Simulation summary

compound  case  theory  remark  result
an uncharged 180° domain wall in an SnS-type monolayer of SnGeTe2 (Ge and Te above, Sn and Te below)  started on a row with an upper metal, two walls per 10 cells  r2SCAN+rVV10  not checked against measurements; the wall may be at a saddle, and functionals differ widely  σ_DW (negative if stripe domains are more stable) 64.48 meV/Å; wall width (steepest-slope definition, between rows) 7.7 Å; maximum polar displacement between domain walls normalized to the single-domain value 1.01
uncharged 180° wall between polar domains in NbOI₂-structured monolayer NbOCl₂  at +4% strain along the metal-oxygen chain axis with the other axis held, started between two pairs of chains, two walls per 2 cells  r2SCAN+rVV10  not checked against measurements; the wall may be at a saddle, and functionals differ widely  σ_DW (negative if stripe domains are more stable) 0.07 meV/Å; maximum polar displacement between domain walls normalized to the single-domain value 1